First-principles data

r²SCAN+rVV10 run on Fm-3m NbC(100) on P-4m2 InGaP2(112) [zincblende (110)] (remark: this method failed a lab check: work of separation) finished: work of interfacial separation = 0.87 J/m2